DFT results

Formula & Space group & Theory & Remark & Result \\
\hline
monoclinic KTl2GaI4 & P2/m, No. 10 & HSE & - & computed least direct gap 2.54 eV; computed band gap with spin-orbit coupling 2.28 eV; computed least direct gap with spin-orbit coupling 2.28 eV \\
Al(SeO4)F & C2/c & r²SCAN & - & computed least direct gap 4.43 eV \\
C11H17NO3 & P1 & HSE & - & computed least direct gap 5.77 eV; computed band gap with spin-orbit coupling 5.77 eV \\
Sr2Sc2(B2O5)(BO3)2 & P-1 & HSE & - & computed least direct gap 6.50 eV; computed band gap with spin-orbit coupling 6.47 eV \\
Na2PdTeO6 & P-31c & HSE & - & computed least direct gap 3.41 eV; computed band gap with spin-orbit coupling 3.40 eV; computed least direct gap with spin-orbit coupling 3.40 eV \\
CaIn6Te10 & C2 & HSE & - & computed least direct gap 1.70 eV; computed band gap with spin-orbit coupling 1.52 eV; computed least direct gap with spin-orbit coupling 1.52 eV \\
triclinic TlPdH2Cl8 & P-1, No. 2 & HSE & - & computed least direct gap 2.12 eV \\
CsTlMn2Cl6 & C2/c & HSE & - & computed least direct gap 4.88 eV; computed band gap with spin-orbit coupling 4.68 eV \\
tetragonal Cu2ZnSnS4 & P-42c, No. 112 & HSE & - & computed least direct gap 1.29 eV; computed band gap with spin-orbit coupling 1.28 eV; computed least direct gap with spin-orbit coupling 1.28 eV \\
trigonal Sm2O2S & P-3m1, No. 164 & GW (G0W0 from r2SCAN) & 4f levels left out & computed least direct gap 5.02 eV; quasiparticle weight at valence top 0.79; quasiparticle weight at conduction bottom 0.83 \\
monoclinic CaNb(PO4)2 & C2/m, No. 12 & HSE & - & computed least direct gap 2.48 eV \\
MgPtCl6 & C2/m & HSE & - & computed least direct gap 2.54 eV; computed band gap with spin-orbit coupling 2.55 eV; computed least direct gap with spin-orbit coupling 2.60 eV \\
BaW2O6 & C2/m & r2SCAN+U & - & computed least direct gap 1.90 eV; computed band gap with spin-orbit coupling 1.84 eV \\
orthorhombic Ac2FeN3 & Immm, No. 71 & HSE & - & computed least direct gap 1.00 eV; computed band gap with spin-orbit coupling 0.68 eV \\
monoclinic Cu3(P2O7)2 & P21/c, No. 14 & HSE & - & computed least direct gap 0.37 eV \\
monoclinic C12H18BrNO3 & P21, No. 4 & HSE & - & computed least direct gap 4.65 eV; computed band gap with spin-orbit coupling 4.41 eV \\
trigonal CsCuAl2Br8 & P-3, No. 147 & HSE & - & computed least direct gap 3.98 eV; computed band gap with spin-orbit coupling 3.90 eV \\
monoclinic SnMoF6 & C2/m, No. 12 & HSE & - & computed least direct gap 2.04 eV \\
orthorhombic FeZr2F11 & Ibam, No. 72 & HSE & - & computed least direct gap 5.13 eV \\
monoclinic ordered Rb0.5Na0.5ReO4 & C2/m, No. 12 & HSE & - & computed least direct gap 5.87 eV; computed band gap with spin-orbit coupling 5.81 eV; computed least direct gap with spin-orbit coupling 5.83 eV \\
Na2Cr3Cl8 & C2/m & HSE & - & computed least direct gap 3.28 eV \\
beta-SrCN2 & - & HSE & - & computed least direct gap 5.37 eV; computed band gap with spin-orbit coupling 4.36 eV \\
monoclinic Ti5Se8 & C2/m, No. 12 & HSE & - & computed least direct gap 0.48 eV \\
triclinic NiV2O4(SeO3)2 & P-1, No. 2 & r2SCAN+U & - & computed least direct gap 2.46 eV \\